DFT (PBEsol) run on TiZrMoIr in No. 216 finished: electron-phonon resistivity at 300 K = 25.3 uOhm cm
DFT (PBEsol) run on V3Sn in P4/mmm finished: electron-phonon resistivity at 300 K = 39.0 uOhm cm